Calculated properties

Within r2SCAN+rVV10, Sc2RhBr2 in P-3m1 is found to have a density of 5.06 g/cm³, an energy above competing phases of 167 meV/atom, a cohesive energy of 4.77 eV/atom and a states at Fermi level of 0.50 per eV per atom.
Within r2SCAN, BaPd5 in No. 191 is found to have a density of 9.58 g/cm³, an energy above competing phases of -15 meV/atom, a cohesive energy of 4.12 eV/atom and a states at Fermi level of 0.91 per eV per atom. Experimentally, it has a density of 9.66 g/cm³ (CaCu5 type, X-ray density, X-ray powder diffraction).
Within r2SCAN, Sr3Ga2TiO8 in No. 29 is found to have a density of 5.36 g/cm³, an energy above competing phases of 22 meV/atom and a cohesive energy of 5.64 eV/atom.
Within r2SCAN+rVV10, LiH2SeI in No. 51 is found to have a density of 3.44 g/cm³, an energy above competing phases of 22 meV/atom and a cohesive energy of 2.62 eV/atom.
LiIn2 in No. 63 was studied in r2SCAN, where its density equals 5.79 g/cm³, its cohesive energy equals 2.33 eV/atom and its states at Fermi level equals 0.28 per eV per atom.
Within r2SCAN+rVV10, Cs2UO4 in I4/mmm is found to have a density of 6.65 g/cm³, an energy above competing phases of -118 meV/atom and a cohesive energy of 5.59 eV/atom. Experimentally, it has a density of 6.59 g/cm³ (ceramic, 298 K, theoretical density from X-ray lattice parameters, spark plasma sintered sample, powder XRD).
Ba2Ge2HF in Amm2 was studied in r2SCAN, where its density equals 4.96 g/cm³, its cohesive energy equals 3.96 eV/atom and its states at Fermi level equals 0.296 per eV per atom.
Within r2SCAN+rVV10, AgCdTeI in No. 160 is found to have a density of 5.68 g/cm³, an energy above competing phases of 49 meV/atom and a cohesive energy of 2.49 eV/atom.
Within r2SCAN, K4LiNb3O10 in Cm is found to have a density of 3.80 g/cm³ and a cohesive energy of 5.47 eV/atom.
Within rev-vdW-DF2, ScAlSe3 in No. 12 is found to have a density of 4.12 g/cm³ and an energy above competing phases of 37 meV/atom.
CuAuCl4 in C2/c was studied in optB86b-vdW, where its density equals 4.60 g/cm³ and its energy above competing phases equals 25 meV/atom.
Within r2SCAN, WReB in No. 69 is found to have a density of 17.78 g/cm³, an energy above competing phases of 49 meV/atom, a cohesive energy of 7.48 eV/atom and a states at Fermi level of 0.56 per eV per atom.
IrPSe in No. 31 was studied in r2SCAN+rVV10, where its density equals 9.88 g/cm³ and its cohesive energy equals 5.34 eV/atom. When IrPSe (pyrite type, P213) is measured, the density is 10.3 g/cm³ (298 K, ordered, X-ray density).
Within r2SCAN+rVV10, NaGeClF2 in No. 11 is found to have a density of 3.06 g/cm³, an energy above competing phases of 80 meV/atom and a cohesive energy of 3.83 eV/atom.
RbNa2Nb3O9 in No. 38 was studied in r2SCAN+rVV10, where its density equals 4.83 g/cm³, its energy above competing phases equals 22 meV/atom and its cohesive energy equals 6.02 eV/atom.
Within r2SCAN, LaRu3B2 in No. 191 is found to have a density of 9.42 g/cm³, an energy above competing phases of 52 meV/atom and a states at Fermi level of 0.64 per eV per atom.
Within r2SCAN, ScMoZn4 in No. 216 is found to have a density of 7.33 g/cm³, an energy above competing phases of 92 meV/atom, a cohesive energy of 2.76 eV/atom and a states at Fermi level of 0.60 per eV per atom.
Within PBEsol, Nb8MoC8 in P-31m is found to have a density of 7.92 g/cm³ and a states at Fermi level of 0.50 per eV per atom.
Tl2ScSe2 in No. 166 was studied in PBE, where its density equals 7.30 g/cm³, its energy above competing phases equals 46 meV/atom, its cohesive energy equals 3.64 eV/atom and its states at Fermi level equals 0.33 per eV per atom.
Ag2PdCl6 in No. 148 was studied in LDA, where its density equals 4.83 g/cm³.
Within r2SCAN, CaHfN2 in No. 129 (no spin) is found to have a density of 6.52 g/cm³ and a cohesive energy of 6.12 eV/atom.
Within r2SCAN, Th3CoBe2Al3 in No. 189 is found to have a density of 8.05 g/cm³, an energy above competing phases of 56 meV/atom, a cohesive energy of 4.84 eV/atom and a states at Fermi level of 0.68 per eV per atom.
Within r2SCAN+D4, Zr3Te2 in No. 139 is found to have a density of 6.75 g/cm³, an energy above competing phases of 37 meV/atom and a states at Fermi level of 0.37 per eV per atom.
Within r2SCAN, Li8Ca3MgF16 in No. 99 is found to have a density of 2.93 g/cm³, an energy above competing phases of 28 meV/atom and a cohesive energy of 4.80 eV/atom.
RbTaWN4 in No. 7 was studied in r2SCAN, where its density equals 5.44 g/cm³, its energy above competing phases equals 19 meV/atom and its cohesive energy equals 5.95 eV/atom.
Within r2SCAN+rVV10, TlSnBrF2 in No. 46 is found to have a density of 5.99 g/cm³, an energy above competing phases of 108 meV/atom and a cohesive energy of 3.55 eV/atom.
Within r2SCAN, ScCo2Be3 in No. 191 is found to have a density of 4.75 g/cm³, an energy above competing phases of 40 meV/atom, a cohesive energy of 4.36 eV/atom and a states at Fermi level of 0.59 per eV per atom.
Within r2SCAN, Ni2ZnGe2 in No. 164 is found to have a density of 7.95 g/cm³, a cohesive energy of 3.91 eV/atom and a states at Fermi level of 0.227 per eV per atom.
Within r2SCAN, Ra2PbF6 in No. 42 is found to have a density of 6.95 g/cm³, an energy above competing phases of 14 meV/atom and a cohesive energy of 4.78 eV/atom.
Within r2SCAN, Ag7Sn in No. 225 is found to have a density of 10.09 g/cm³, an energy above competing phases of 12 meV/atom, a cohesive energy of 2.91 eV/atom and a states at Fermi level of 0.21 per eV per atom.
Within r2SCAN, Cs2TlBiH2 in No. 44 is found to have a density of 5.78 g/cm³, an energy above competing phases of 47 meV/atom and a cohesive energy of 1.98 eV/atom.
CsAgO2 in No. 63 was studied in r2SCAN+rVV10, where its density equals 4.88 g/cm³, its energy above competing phases equals -12 meV/atom and its cohesive energy equals 3.20 eV/atom.